Computed values

At the LDA level, CuAl2-type CrSb₂ (AFM, alternating (110) planes) shows a DOS within ~0.4 eV of EF of 0.663 states/eV per atom and a highest spin moment of any atom of 2.279 Bohr magnetons. In experiments on CrSb2 (marcasite/loellingite type, Pnnm), the ordered moment is 1.94 μB (for Cr, 4 K, neutron diffraction).

At the PBE level, S2 Sn1 Te2 W1 (No. 44) shows a DOS within ~0.4 eV of EF of 0.441 states/eV per atom.

At the PBEsol level, Fe1 Sn2 (No. 69) shows a DOS within ~0.4 eV of EF of 0.540 states/eV per atom and a highest spin moment of any atom of 1.658 Bohr magnetons. When Fe1 Sn2 (tetragonal, I4/mcm) is measured, the ordered moment is 1.6 μB (for Fe, neutron diffraction).

According to r2SCAN, ScRe6Sn6 (P6/mmm) (on the lattice of ScMn6Sn6) has a DOS within ~0.4 eV of EF of 0.756 states/eV per atom.

At the PBE level, HfVO4 (P21/c) (remark: doubtful) shows a DOS within ~0.4 eV of EF of 0.416 states/eV per atom and a spin polarisation near the Fermi level of 97.77 %.

According to PBEsol, ordered Ga₁.₅Al₁.₅N₂P (No. 8) ((001) in-plane biaxial strain of -2.4%) has a DOS within ~0.4 eV of EF of 0.045 states/eV per atom, an elastic strain energy of 11.82 meV/atom and a ⟨σ∥⟩ (tension positive) of -5.852 GPa.

According to PBE, ordered PtGe₀.₁₂₅Si₀.₈₇₅ (No. 8) (under biaxial strain of +1% in the (010) plane, other dimensions fixed) has a DOS within ~0.4 eV of EF of 0.270 states/eV per atom, an elastic strain energy of 3.457 meV/atom and a ⟨σ∥⟩ (tension positive) of 3.570 GPa.

According to PBE, ZrHfSi2 (Pm) has a DOS within ~0.4 eV of EF of 0.281 states/eV per atom.